Formula & Case & Method & Remark & Result \\
\hline
AlMe3 adsorbed on Mo(110), with half a layer of O in threefold hollows (2×1) & not dissociated, surface concentration 0.89E14 cm-2 & rev-vdW-DF2 & at best metastable, as a reacted form is lower in r2SCAN+rVV10 & shortest bond from adsorbate Al to surface O 1.87 Å \\
AlCl3 on the silanol-free α-quartz SiO2(0001) surface terminated by Si–O–Si bridges & not dissociated, surface concentration 0.70E14 cm-2 & r²SCAN+rVV10 & - & shortest bond from adsorbate Al to surface O 2.06 Å; largest Δd(Al-Cl) on adsorption 0.032 Å \\
Al(OMe)3 adsorbed on hydroxylated α-Al2O3(0001), with 15.3 bridging OH per nm² & coverage 0.73 per nm², intact & r²SCAN+rVV10 & - & shortest bond from adsorbate Al to surface O 1.83 Å; shortest H-bond distance r(H···O), surface-donated 1.78 Å; largest Δd(Al-O) on adsorption 0.066 Å \\
Al(NMe2)3 adsorbed on Ru(0001), with a quarter layer of O in hcp hollows (2×2) & coverage 0.99 per nm², intact & vdW-DF2 & - & shortest bond from adsorbate Al to surface O 1.86 Å \\